According to WC, B2 AlNi has a density of states within about 0.4 eV of the Fermi level of 0.430 states/eV per atom.
According to PBEsol, face-centered cubic Pb (remark: doubtful) has a density of states within about 0.4 eV of the Fermi level of 0.489 states/eV per atom.
At the AM05 level, fcc Ba shows a density of states within about 0.4 eV of the Fermi level of 1.250 states/eV per atom.
At the PBEsol level, CSi3 [P-4m2, no. 115] shows a density of states within about 0.4 eV of the Fermi level of 0.159 states/eV per atom and a highest zone-centre vibration of the computed cell of 625.2 cm⁻¹.
According to PBE, Ga4Sb3P [P-43m] has a density of states within about 0.4 eV of the Fermi level of 0.041 states/eV per atom and an energy of mixing from GaSb and GaP in the F-43m structure of 45.56 meV/atom.
At the r2SCAN level, rock-salt CTi shows a density of states within about 0.4 eV of the Fermi level of 0.140 states/eV per atom, a Drude plasma energy (mean over directions) of 3.808 eV and a resistivity times mean free path, ρλ (mean over directions) of 23.39 10⁻¹⁶ Ω m².
At the r2SCAN level, AgCa3 [Pm-3m, no. 221] (remark: doubtful) shows a density of states within about 0.4 eV of the Fermi level of 0.877 states/eV per atom.
According to LDA, Sb2Ti [I4/mcm, no. 140] has a density of states within about 0.4 eV of the Fermi level of 0.410 states/eV per atom.